Task: estimate the optB88-vdW//rev-vdW-DF2 result for Ru–TMM bond scission on Ru(0001) (Ru(TMM)(CO)₃* → Ru(CO)₃* + TMM*) (tmm: trimethylenemethane) (remark: the same calculation in rev-vdW-DF2 missed its lab check; DFT didn't follow the whole path).
Answer: transition-state energy relative to the adsorbed reactant 0.49 eV and transition-state energy referenced to the vapor-phase reactant -2.72 eV

Q: What does RPBE//rev-vdW-DF2 give for the reaction Ni(iPr-amd)* → Ni* + iPr-amd* on Al/Ni-terminated NiAl(110) (iPr-amd: N,N'-diisopropylacetamidinate)?
A: The transition-state energy relative to the adsorbed reactant is 1.34 eV.

Task: estimate the optB88-vdW//rev-vdW-DF2 result for the reaction Cu(cyclo[CH2CH2CHCHCH2CHCHCH])(hfac)* → Cu(hfac)* + cyclo[CH2CH2CHCHCH2CHCHCH]* on Al-terminated θ-CuAl2(001) (hfac: hexafluoroacetylacetonate) (remark: the same calculation in rev-vdW-DF2 missed its lab check; a pose with a barely broken bond is lower; the saddle has no imaginary mode on a rigid slab; further bonds break past the saddle).
Answer: transition-state energy relative to the adsorbed reactant 1.14 eV

Q: What does RPBE//rev-vdW-DF2 give for EtCpH* → EtCp* + H* on the Ir(211) surface (EtCpH: 1-ethylcyclopentadiene)?
A: The transition-state energy relative to the adsorbed reactant is 0.80 eV and the transition-state energy referenced to the vapor-phase reactant is -1.08 eV.

Task: estimate the optB88-vdW//rev-vdW-DF2 result for the reaction SiBr* → Br* + Si* on Si-terminated Mo₃Si(110) (remark: the same calculation in rev-vdW-DF2 missed its lab check; the saddle is mainly another motion than the bond's breaking).
Answer: transition-state energy relative to the adsorbed reactant 0.22 eV

Q: What does rev-vdW-DF2 give for the reaction SiFI* → SiI* + F* on Ru/Si-terminated CsCl-type RuSi(110) (remark: this method missed its lab check)?
A: The transition-state energy relative to the adsorbed reactant is 0.73 eV.

Task: estimate the RPBE//rev-vdW-DF2 result for the reaction Mo(CH3C(CH2)(CH3)N)((CH3)3CN)(N(CH3)2)2* → Mo((CH3)3CN)(N(CH3)2)2* + CH3C(CH2)(CH3)N* on Mo(111) (remark: further bonds break past the saddle).
Answer: transition-state energy relative to the adsorbed reactant 0.08 eV

Task: estimate the RPBE//rev-vdW-DF2 result for the reaction CH3C(C)CH2* → CH2C(C)CH2* + H* on Mo/N-terminated β-Mo2N(001).
Answer: transition-state energy relative to the adsorbed reactant 0.47 eV

Task: estimate the rev-vdW-DF2 result for the reaction CCNC* → C2* + CN* on Al/Co-terminated CoAl(110) (remark: this method missed its lab check).
Answer: transition-state energy relative to the adsorbed reactant 0.80 eV

Task: estimate the optB88-vdW//rev-vdW-DF2 result for the reaction CH3NC(CH3)NCH2* → CH3NC(CH3)NCH* + H* on Al/Rh-terminated RhAl(110) (remark: the same calculation in rev-vdW-DF2 missed its lab check).
Answer: transition-state energy relative to the adsorbed reactant 0.83 eV and transition-state energy referenced to the vapor-phase reactant -1.78 eV

Task: estimate the rev-vdW-DF2 result for the reaction CH2CHCH2O* → CH2CHCHO* + H* on Cu(111) (remark: this method missed its lab check).
Answer: transition-state energy relative to the adsorbed reactant 0.88 eV

Task: estimate the optB88-vdW//rev-vdW-DF2 result for nitrogen transfer to the surface (CHC(CH)N* → CHCCH* + N*) on Si-terminated CoSi₂(111) with an initial Si adatom density of 16.1 nm⁻² (surface cell area 1.12 nm²) (remark: the same calculation in rev-vdW-DF2 missed its lab check on clean surfaces' barriers).
Answer: transition-state energy relative to the adsorbed reactant 0.90 eV and transition-state destabilisation relative to the clean surface, both energies referenced to the gas (positive = less stable) 0.52 eV

Task: estimate the RPBE//rev-vdW-DF2 result for the reaction HCOOH* → CHOH* + O* on Rh(211) precovered with 1.7 hfac per nm² (1.78 nm² cell, hfac: hexafluoroacetylacetonate) (remark: the search may have missed a lower arrangement of the layer).
Answer: transition-state energy relative to the adsorbed reactant 1.31 eV and E_a,rev (from separately adsorbed products) 1.17 eV

Q: What does r²SCAN+rVV10//rev-vdW-DF2 give for the reaction Ta(N(CH3)2)2(NH)* → Ta(N(CH3)2)2* + NH* on N-terminated ε-TaN(10-11) (remark: the same calculation in rev-vdW-DF2 missed its lab check; the saddle has no imaginary mode on a rigid slab; the barrier may be too low, as DFT didn't follow the whole path)?
A: The transition-state energy relative to the adsorbed reactant is 1.36 eV.

Q: What does RPBE//rev-vdW-DF2 give for the CH₂NH₂* → CHNH₂* + H* step on the Si-terminated IrSi(011) slab (axes b < a < c)?
A: The transition-state energy relative to the adsorbed reactant is 0.67 eV.

Task: estimate the rev-vdW-DF2 result for the reaction SiHCl* → SiCl* + H* on Si-terminated ZrSi2(021) (axes c < a < b) (remark: this method missed its lab check; the barrier may be too low, as DFT didn't follow the whole path).
Answer: transition-state energy relative to the adsorbed reactant 0.14 eV